| Crystal | Case | Method | Remark | Result |
|---|---|---|---|---|
| SiCl4* → SiCl3* + Cl* on Si-terminated tetragonal MoSi2(112) with 8.1 Cl/nm² preadsorbed | 1.24 nm² cell | rev-vdW-DF2 | this method missed its lab check on clean surfaces' barriers; the layer has a lower arrangement that the search missed; the saddle has no imaginary mode on a rigid slab; the surface itself rearranges; the layer rearranges into a higher form than its reference, and a lower one may exist; may include a further rebuilding of the surface; the saddle is mainly another motion than the bond's breaking | transition-state energy referenced to the vapour-phase reactant 2.12 eV; transition-state energy relative to that on the clean surface, both referenced to the gas phase 1.71 eV |
| adsorbate-free Pt (111) facet | surface Pt atom (bonded to 9 Pt, and to N of the adsorbate; 0.2 Å above the adsorbate-free surface's top heavy atom) beside intact adsorbed SiMe3(NMe2), coverage 0.94 per nm² | RPBE ΔSCF on r2SCAN+rVV10 geometries | its lab check passed, but had no case like this | Pt 4f7/2 core-level binding energy (CLBE, Fermi-level reference, aligned to one measured peak) 71.04 eV; Pt 4f7/2 chemical shift referenced to the substrate's own Pt 4f7/2 line -0.02 eV |